{"compound": "Nb2CN", "space_group": "P3m1", "system": "(11-20) surface, 8.1 Å film", "method": "DFT (PBEsol)", "WF [eV]": 3.91}
{"compound": "MgCuO3", "space_group": "No. 148", "system": "(0001)-oriented surface, 4.6-Å-thick slab", "method": "DFT (PBE)", "WF [eV]": 4.44}